According to r²SCAN+rVV10//rev-vdW-DF2, the reaction W(CH3)6* + H* → W(CH3)5* + CH4* on W(110) (remark: the same calculation in rev-vdW-DF2 missed its lab check; the path may rise further; a lower path, on which other bonds change too, may exist; only an estimate, as no saddle converged; further bonds break past the saddle) has an E_a relative to separately adsorbed reactants of 0.31 eV.
According to rev-vdW-DF2, the reaction Al(CH3CH(CH2)CH3)2* + CuCl* → Al(CH3CH(CH2)CH3)2Cl* + Cu* on Al/Cu-terminated η2-CuAl(001) (axes b < c < a) (remark: this method missed its lab check) has an E_a relative to separately adsorbed reactants of 0.32 eV.